Formula; System; Functional; Remark; Surface energy [J/m2]
cubic InN; (110) surface, slab thickness = 10.6 Å; PBE+D3(BJ); doubtful: it includes the strain energy of another functional's geometry; 1.61